Simulation summary

We ran HISS on the (1 1 0) face of RuPtNiAl3 in P4mm (film thickness 6.4 Å) and found that its calculated bandgap energy is 0.00 eV.
When the (1 0 0) face of YNiZn3 in P2_1/m (film thickness 12.1 Å) is calculated with HSE, the calculated bandgap energy is 0.00 eV.
We ran HSE12s on CoNiInSb in P2_1 and found that its calculated bandgap energy is 0.00 eV.
We ran HSE on the (1 1 0) face of HfRhNiSn in F-43m (film thickness 9.0 Å) and found that its calculated bandgap energy is 0.00 eV.
When MgCuP in F-43m is calculated with r²SCAN+D4, the calculated bandgap energy is 1.18 eV.
We ran HSE on the (0 1 0) face of PuOsB4 in Cmmm (film thickness 14.1 Å) (remark: not the ground state) and found that its calculated bandgap energy is 0.00 eV.
We ran HISS on Ca2LaYGa4Si4 in C2/m and found that its calculated bandgap energy is 0.00 eV.
We ran r²SCAN on the (010) surface of ScZr5N6 in C2/m (14.5 Å film) and found that its calculated bandgap energy is 0.00 eV.
When Bi3Sb3Te8 in C2/m is calculated with SCAN, the calculated bandgap energy is 0.00 eV.
We ran HSE on the (0 1 0) face of Pt3S4Te2 in C2/m (film thickness 11.3 Å) and found that its calculated bandgap energy is 0.00 eV.
We ran HSE on the (1 0 1) face of Sr3Ga2O6 in I4/mmm (film thickness 3.8 Å) and found that its calculated bandgap energy is 3.49 eV.
When the (110) surface of Ag3CuAl2 in P4mm (6.4 Å film) is calculated with HSEsol, the calculated bandgap energy is 0.00 eV.
We ran PBEsol+DMFT on the (10-10) face of LaRuIn in P-62m (film thickness 6.4 Å) and found that its calculated bandgap energy is 0.00 eV.
When Ta2VMo3 in P4/mmm is calculated with HSEsol, the calculated bandgap energy is 0.00 eV.
We ran r²SCAN on the (11-20) face of Co2Ni7 in P-31m (film thickness 4.2 Å) and found that its calculated bandgap energy is 0.00 eV.
When the (100) surface of Hf4AlP in I422 (6.5 Å film) is calculated with HISS, the calculated bandgap energy is 0.00 eV.
We ran HSE06+D3(BJ) on Mo4ReS9Te in Cm and found that its calculated bandgap energy is 0.00 eV.
When ZrW2Cr3N6 in P312 is calculated with sX-LDA, the calculated bandgap energy is 0.00 eV.
We ran HISS on the (0 1 0) face of Ag2AuGaF6 in C2/m (film thickness 8.5 Å) and found that its calculated bandgap energy is 4.02 eV.
We ran HSE on the (1 0 0) face of BaAg2Sn2 in I4/mmm (film thickness 4.8 Å) and found that its calculated bandgap energy is 0.00 eV.
We ran LDA (VWN) on the (1 1 0) face of RuCuGa2 in P4/mmm (film thickness 6.6 Å) and found that its calculated bandgap energy is 0.00 eV.
When the (0 0 1) face of Na2CdSiSe4 in I-42m (film thickness 9.9 Å) is calculated with r²SCAN, the calculated bandgap energy is 0.25 eV.
When the (010) surface of NaAuSe2 in P21/c (8.4 Å film) is calculated with HISS, the calculated bandgap energy is 0.88 eV.
When Mo2O2Br3Cl5 in P1 is calculated with M06-HF, the calculated bandgap energy is 7.18 eV.
When the (1 0 0) face of ErPt in Pnma (film thickness 3.5 Å) is calculated with WC, the calculated bandgap energy is 0.00 eV.
We ran HSE on Cu2HgSnTe4 in Fmm2 and found that its calculated bandgap energy is 0.37 eV.
When the (1 0 0) face of Pd4Sn in Fdd2 (film thickness 4.8 Å) is calculated with GGA-PBEsol, the calculated bandgap energy is 0.00 eV.
We ran HSE on the (100) surface of InAlO3 in Pnma (7.9 Å film) and found that its calculated bandgap energy is 3.25 eV.
When CuZn8 in I4/mmm is calculated with GGA-PBEsol, the calculated bandgap energy is 0.00 eV.
When Ni3PdB2 in Pm is calculated with HSE, the calculated bandgap energy is 0.00 eV.
We ran HSE06+D3(BJ) on In2Ga2Te5S in Cm and found that its calculated bandgap energy is 0.95 eV.
When the (0 0 1) face of InAs in P4_2/mnm (film thickness 4.3 Å) is calculated with mTASK, the calculated bandgap energy is 2.70 eV. Measurements on bulk InAs (cubic, F-43m) find a band gap of 0.36 eV (300 K).